{"compound": "Be2B2O5", "space_group": "C2/c", "method": "r²SCAN, with faces that a learned potential relaxed and DFT didn't", "5 nm particle formation energy from slabs optimized with a machine learning potential rather than DFT [eV per atom]": -2.640}
{"compound": "Pd11S2", "space_group": "P-4m2, no. 115", "method": "r²SCAN, with faces that a learned potential relaxed and DFT didn't", "5 nm particle formation energy from slabs optimized with a machine learning potential rather than DFT [eV per atom]": 0.079}
{"compound": "BaCu2O4", "space_group": "P4/mnc, no. 128", "method": "r²SCAN+U, with faces that a learned potential relaxed and DFT didn't", "5 nm particle formation energy from slabs optimized with a machine learning potential rather than DFT [eV per atom]": -1.268}
{"compound": "NaHf2RuBi2", "space_group": "P4/mmm, no. 123", "method": "r²SCAN, with faces that a learned potential relaxed and DFT didn't", "5 nm particle formation energy from slabs optimized with a machine learning potential rather than DFT [eV per atom]": -0.262}
{"compound": "AgPdTe4", "space_group": "P-3m1, no. 164", "method": "optB86b-vdW, with faces that a learned potential relaxed and DFT didn't", "5 nm particle formation energy from slabs optimized with a machine learning potential rather than DFT [eV per atom]": -0.052}
{"compound": "Pb3Zr12O10", "space_group": "Fm-3m", "method": "r²SCAN, with faces that a learned potential relaxed and DFT didn't", "5 nm particle formation energy from slabs optimized with a machine learning potential rather than DFT [eV per atom]": -2.109}
{"compound": "Cs3Na2Ti8O18", "space_group": "C2/m, no. 12", "method": "r²SCAN, with faces that a learned potential relaxed and DFT didn't", "5 nm particle formation energy from slabs optimized with a machine learning potential rather than DFT [eV per atom]": -2.929}
{"compound": "TlBiGe2O6", "space_group": "P-1, no. 2", "method": "r²SCAN, with faces that a learned potential relaxed and DFT didn't", "5 nm particle formation energy from slabs optimized with a machine learning potential rather than DFT [eV per atom]": -1.461}
{"compound": "YTeCl", "space_group": "Pnma, no. 62", "method": "r²SCAN+rVV10, with faces that a learned potential relaxed and DFT didn't", "5 nm particle formation energy from slabs optimized with a machine learning potential rather than DFT [eV per atom]": -1.944}
{"compound": "PtSiS", "space_group": "P2_13, no. 198", "method": "PBEsol, with faces that a learned potential relaxed and DFT didn't", "5 nm particle formation energy from slabs optimized with a machine learning potential rather than DFT [eV per atom]": -0.565}
{"compound": "In2Ti5O12", "space_group": "C2/m", "method": "r²SCAN, with faces that a learned potential relaxed and DFT didn't", "5 nm particle formation energy from slabs optimized with a machine learning potential rather than DFT [eV per atom]": -2.802}
{"compound": "lanthanum yttriate", "space_group": "C2/m, no. 12", "method": "PBEsol, with faces that a learned potential relaxed and DFT didn't", "5 nm particle formation energy from slabs optimized with a machine learning potential rather than DFT [eV per atom]": -3.390}